Task: estimate the PET-OMat-S (machine-learned potential) result for ScZr4TiGe4 (space group P4/m) (in the unit cell of ScZr4TiSi4).
Answer: shear modulus (Hill average) 74.99 GPa, Young's modulus (Hill average) 190.3 GPa, elastic constant C11 233.7 GPa, elastic constant C12 75.00 GPa, elastic constant C13 107.3 GPa and elastic constant C33 188.2 GPa

Task: estimate the rSCAN result for a 2D sheet of bismuth oxide iodide (+1.5% equibiaxial in-plane strain).
Answer: electron effective mass 0.19 electron masses

Q: What does HSE06 give for ordered AlSe0.2S0.8 (space group Immm)?
A: The volume is 17.6 Å³ per atom.

Q: What does HISS give for Sc6TeS4 (space group C2/m)?
A: The volume is 19.6 Å³ per atom.